DFT results

We ran HISS on Sc6TeS4 (space group C2/m) and found that its computed electronic band gap is 0.00 eV.